Calculated properties

[r²SCAN+rVV10] ZrGeTe3Se in Cmc21: number of 4d electrons per zirconium atom in filled states = 3.0, DOS-weighted average of E − E_VBM over occupied Zr 4d states = -2.60 eV, number of 4s electrons per germanium atom in filled states = 1.6, DOS-weighted average of E − E_VBM over occupied Ge 4s states = -8.26 eV, number of 4p electrons per germanium atom in filled states = 2.4, number of 5s electrons per tellurium atom in filled states = 1.8
[r²SCAN+rVV10] Rb2Cd2Te2S in C2/m: number of 4p electrons per rubidium atom in filled states = 6.0, DOS-weighted average of E − E_VBM over occupied Rb 4p states = -10.58 eV, number of 4d electrons per cadmium atom in filled states = 10, DOS-weighted average of E − E_VBM over occupied Cd 4d states = -8.07 eV, number of 5s electrons per tellurium atom in filled states = 1.9, DOS-weighted average of E − E_VBM over occupied Te 5s states = -10.23 eV
[DFT (r2SCAN)] Cs2Cu3ZnF12 in R-3m: number of 5p electrons per cesium atom in filled states = 6.0, normalized first moment of the occupied Cs 5p projected density of states about E_F = -6.49 eV, number of 3d electrons per copper atom in filled states = 8.8, normalized first moment of the occupied Cu 3d projected density of states about E_F = -3.90 eV, number of 3d electrons per zinc atom in filled states = 9.9, normalized first moment of the occupied Zn 3d projected density of states about E_F = -4.14 eV
[DFT (r2SCAN)] LaTi2Pt2 in I4/mmm: number of 5d electrons per platinum atom in filled states = 8.8, normalized first moment of the occupied Pt 5d projected density of states about E_F = -4.36 eV
[r²SCAN+rVV10] Ba4N2ClF in R-3m: number of 5p electrons per barium atom in filled states = 5.9, DOS-weighted average of E − E_VBM over occupied Ba 5p states = -12.51 eV, number of 2p electrons per nitrogen atom in filled states = 4.7, DOS-weighted average of E − E_VBM over occupied N 2p states = -0.43 eV, number of 3p electrons per chlorine atom in filled states = 5.7, DOS-weighted average of E − E_VBM over occupied Cl 3p states = -4.63 eV
[DFT (r2SCAN)] Ce8Re13B12 in R-3m: number of 5d electrons per cerium atom in filled states = 2.5, normalized first moment of the occupied Ce 5d projected density of states about E_F = -2.72 eV, number of 4f electrons per cerium atom in filled states = 1.0, normalized first moment of the occupied Ce 4f projected density of states about E_F = -0.89 eV, number of 5d electrons per rhenium atom in filled states = 5.8, normalized first moment of the occupied Re 5d projected density of states about E_F = -2.90 eV
[r²SCAN+rVV10] Ba(OH)Cl·2H2O in P4/nmm: number of 3p electrons per chlorine atom in filled states = 5.8, DOS-weighted average of E − E_VBM over occupied Cl 3p states = -1.32 eV
[DFT (r2SCAN)] Ni8RuRh2 in C2/m: number of 3d electrons per nickel atom in filled states = 8.8, normalized first moment of the occupied Ni 3d projected density of states about E_F = -2.24 eV, number of 4d electrons per ruthenium atom in filled states = 7.3, normalized first moment of the occupied Ru 4d projected density of states about E_F = -3.04 eV, number of 4d electrons per rhodium atom in filled states = 8.3, normalized first moment of the occupied Rh 4d projected density of states about E_F = -3.12 eV
[DFT (r2SCAN)] Sc2PdGa in P4/mmm: number of 3d electrons per scandium atom in filled states = 1.8, normalized first moment of the occupied Sc 3d projected density of states about E_F = -2.15 eV, number of 4d electrons per palladium atom in filled states = 9.3, normalized first moment of the occupied Pd 4d projected density of states about E_F = -3.69 eV, number of 4s electrons per gallium atom in filled states = 1.3, normalized first moment of the occupied Ga 4s projected density of states about E_F = -6.60 eV
[DFT (r2SCAN)] Rb3KSb2O5 in Cm: number of 4p electrons per rubidium atom in filled states = 6.0, DOS-weighted average of E − E_VBM over occupied Rb 4p states = -9.89 eV, number of 3p electrons per potassium atom in filled states = 6.0, DOS-weighted average of E − E_VBM over occupied K 3p states = -12.61 eV, number of 5s electrons per antimony atom in filled states = 1.3, DOS-weighted average of E − E_VBM over occupied Sb 5s states = -6.21 eV
[r²SCAN+U] LaMo2F11 in Ibam: number of 2p electrons per fluorine atom in filled states = 5.5, DOS-weighted average of E − E_VBM over occupied F 2p states = -3.91 eV
[r²SCAN+U] Cu5F8 in C2/m: number of 3d electrons per copper atom in filled states = 9.4, DOS-weighted average of E − E_VBM over occupied Cu 3d states = -2.92 eV, number of 2p electrons per fluorine atom in filled states = 5.7, DOS-weighted average of E − E_VBM over occupied F 2p states = -5.13 eV